According to DFT (PBEsol), MnFe5GeGa in Amm2, orthorhombic (+1.5% strain applied along the [010] axis) has a net spin moment of 1.42 μB per atom. At the HSE12s level, MnFe2CoNi in Fmm2 (-1% uniaxial strain along [010]) shows a net spin moment of 2.49 μB per atom.